DFT results

formula & system & theory & remark & result \\
\hline
NiSi(010) surface step SiCl$_{2}$N(CH$_{3}$)$_{2}$(ad) → SiClN(CH$_{3}$)$_{2}$(ad) + Cl(ad) (Ni/Si-terminated, cell edges b < a < c) & - & rev-vdW-DF2 & not checked against measurements & reaction energy (each species adsorbed separately) -0.81 eV \\
hfac ligand loss from adsorbed Al(hfac)(CH$_{3}$)$_{2}$, giving Al(CH$_{3}$)$_{2}$* + hfac* on Rh(100) & hfac: hexafluoroacetylacetonate & optB88-vdW//rev-vdW-DF2 & this method puts whole depositions too far uphill & reaction energy (each species adsorbed separately) 0.70 eV \\
the reaction TaH2Cp2* → TaH2(Cp)* + (Cp)* on N-terminated ε-TaN(10-11) & - & RPBE//rev-vdW-DF2 & this method puts whole depositions too far uphill; an adsorbate's ring lies on the surface, and has nearly left its metal & reaction energy (each species adsorbed separately) -1.53 eV \\
surface step Ti(CH$_{3}$)Cl$_{3}$* + H* ⟶ TiCl$_{3}$* + CH$_{4}$* on Al$_{3}$Ti(110) terminated by Al & - & rev-vdW-DF2 & this method puts whole depositions too far uphill & reaction energy (each species adsorbed separately) -0.11 eV \\
decomposition CH$_{2}$OH* → CH$_{2}$* + OH* on MoSi$_{2}$(110) (tetragonal, Mo/Si-terminated) & - & rev-vdW-DF2 & not checked against measurements & reaction energy (each species adsorbed separately) -1.29 eV \\
Al(C$_{2}$H$_{5}$)$_{2}$Cl* dissociation to Al(C$_{2}$H$_{5}$)Cl* + C$_{2}$H$_{5}$* on Ni$_{2}$Al$_{3}$(10-11)-Al & - & r2SCAN+rVV10//rev-vdW-DF2 & this method puts whole depositions too far uphill & reaction energy (each species adsorbed separately) -0.43 eV \\
the reaction Zr(CH3CH(CH2)CH3)CpCl2* → ZrCpCl2* + CH3CH(CH2)CH3* on Al-terminated D023-ZrAl3(110) & - & rev-vdW-DF2 & this method puts whole depositions too far uphill & reaction energy (each species adsorbed separately) -0.80 eV \\
elementary step *Al(CH$_{3}$CH(CH$_{2}$)CH$_{3}$)2F → *Al(CH$_{3}$CH(CH$_{2}$)CH$_{3}$)F + *CH$_{3}$CH(CH$_{2}$)CH$_{3}$ over the Al-terminated NiAl (100) facet & - & optB88-vdW//rev-vdW-DF2 & this method puts whole depositions too far uphill & reaction energy (each species adsorbed separately) -0.37 eV \\
reaction AlH2(Cp)* → AlH(Cp)* + H* on Al/Cu-terminated θ-CuAl2(101) & - & rev-vdW-DF2 & this method puts whole depositions too far uphill & reaction energy (each species adsorbed separately) -0.27 eV \\
bare (110) facet of InAs & etch step SF4(g) → 2 F (each on 1 In) + SF2 (on 1 As) (SF4 breaking its S-F bond), periodic surface cell, 1.57 nm² in area & ωB97M-V//r2SCAN+rVV10 & not checked against measurements & reaction energy (from the separated reactants to the product) -1.23 eV \\
otherwise uncovered (110) surface of AlAs & reaction AsH2* + H* → AsH* + H2(g) (elimination from an adsorbed fragment; the group's H leaves with the other site's H, and its As atom bonds to that site) at two bonded surface atoms (Al-AsH2 and As-H), slab model with a 1.36 nm² lateral cell & HSE06-D3(BJ)//r2SCAN+rVV10 & not checked against measurements & reaction energy (to the separated products) 0.56 eV \\
reaction NH$_{3}$* + F* → NH$_{2}$* + HF* on the Co/Si-terminated CoSi$_{2}$(110) surface & - & RPBE//rev-vdW-DF2 & not checked against measurements & reaction energy (each species adsorbed separately) 0.95 eV \\
the reaction NH3* → NH2* + H* on Ir(111) precovered with 1.9 hfac per nm² & 1.61 nm² cell, hfac: hexafluoroacetylacetonate & rev-vdW-DF2 & not checked against measurements; the layer rearranges into a higher form than its reference, and a lower one may exist & reaction energy (each species adsorbed separately) 0.43 eV \\
α-cristobalite SiO2(101) with 4.9 single silanols per nm² & reaction O-SiH2(NEt2)* + H2O2 → O-SiH2(OOH)* + HNEt2 (co-reactant's ligand exchange; following O-H* + SiH2(NEt2)2 → O-SiH2(NEt2)* + HNEt2; the grafted Si is bonded to one O of the surface), 1.63 nm² cell & rev-vdW-DF2//r2SCAN+rVV10 & not checked against measurements; other bonds change too & reaction energy (from the separated reactants to the separated products) -0.23 eV; reaction energy (from the separated reactants to the adsorbed products, before desorption) -1.04 eV; desorption energy of the gaseous product 0.82 eV \\
a-SiO_x with x = 1.75 (simulation cell: Si$_{40}$O$_{70}$) & reaction Si-O + HCl → Si-Cl + H-O of one molecule with one Si-O bond, single typical site: bond length 1.62 Å, Si under attack with 4 O neighbors, departing O with 2 Si neighbors and a bond angle of 127° & r2SCAN+rVV10 & this method missed its lab check on reaction energies; the glass is a bond-switching model & reaction energy (from the free gas and the empty glass, negative if favourable) 1.15 eV \\
the reaction SiH3SiH* → SiH3* + SiH* on Si-terminated ZrSi2(021) (axes c < a < b) & - & rev-vdW-DF2 & not checked against measurements; a bond is so stretched that an adsorbate may be little more than its pieces & reaction energy (each species adsorbed separately) -0.68 eV \\